First-principles data

| crystal | case | theory | remark | result |
|---|---|---|---|---|
| pristine (111) facet of Al | ordered monolayer of the sulfonic acid C8H18O3S (R-SO3H → RSO3* + ½ H2, R = octyl), coverage 3.63 molecules nm⁻², 1 per surface cell | optB88-vdW on rev-vdW-DF2 geometries | this kind of calculation missed its lab check; such changes were mostly too negative; noisy by about 0.05 eV; a thicker slab binds a little more weakly | change in work function on coating -0.80 eV |
| unpassivated (110) face of rutile-structured TiO₂ | ordered monolayer of the phosphonic acid C2H7O3P (R-PO(OH)2 → RPO3H* + H*, R = ethyl, H* on a surface anion), coverage 3.49 molecules nm⁻², 2 per surface cell | rev-vdW-DF2 | this kind of calculation missed its lab check; sensitive to the slab's thickness; such changes were mostly too negative; protons moved, so the layer isn't quite the equation's product | change in work function on coating (the step in the vacuum level, with no band bending) -1.64 eV |
| pristine GaN(10-10) | ordered monolayer of the thiol C2H6S (R-SH → RS* + H*, R = ethyl, H* on a surface anion), coverage 4.06 molecules nm⁻², 2 per surface cell | BEEF-vdW on rev-vdW-DF2 geometries | this kind of calculation missed its lab check; such changes were mostly too negative | change in work function on coating (the step in the vacuum level, with no band bending) -0.78 eV |
| OH-terminated 4H-SiC(0001), one OH per outermost Si atom | ordered monolayer of the silanetriol C4H12O3Si (O-H* + R-Si(OH)3 → O-Si(OH)2R* + H2O, R = butyl), coverage 4.07 molecules nm⁻², 1 per surface cell | BEEF-vdW on rev-vdW-DF2 geometries | this kind of calculation missed its lab check; on the hexagonally stacked one of this polytype's two terraces; such changes were mostly too negative; the silanes aren't cross-linked; the uncoated slab has two close forms, which differ in work function | change in work function on coating (the step in the vacuum level, with no band bending) 0.82 eV |
| bare Ta(110) | ordered monolayer of the amine C10H6F17N (R-NH2 → RNH2*, R = 1H,1H,2H,2H-perfluorodecyl), 2.61 molecules per nm², 1 per cell | BEEF-vdW on rev-vdW-DF2 geometries | this kind of calculation missed its lab check; such changes were mostly too negative | change in work function on coating -1.35 eV |
| bare β-Ga2O3(010) | ordered monolayer of the carboxylic acid C19H38O2 (R-COOH → RCOO* + H*, R = octadecyl, H* on a surface anion), 2.91 molecules per nm², 2 per cell | rev-vdW-DF2 | this kind of calculation missed its lab check; such changes were mostly too negative | change in work function on coating (the step in the vacuum level, with no band bending) -1.51 eV |
| bare rutile GeO2(110) | ordered monolayer of the amine C18H39N (R-NH2 → RNH2*, R = octadecyl), 3.74 molecules per nm², 2 per cell | optB88-vdW on rev-vdW-DF2 geometries | this kind of calculation missed its lab check; sensitive to the slab's thickness; such changes were mostly too negative | change in work function on coating (the step in the vacuum level, with no band bending) -3.25 eV |
| pristine (111) facet of Ni | ordered monolayer of the thiol C12H23F3S (R-SH → RS* + ½ H2, R = 12,12,12-trifluorododecyl), coverage 4.81 molecules nm⁻², 1 per surface cell | r2SCAN+rVV10 on rev-vdW-DF2 geometries | this kind of calculation missed its lab check; such changes were mostly too negative | change in work function on coating -0.04 eV |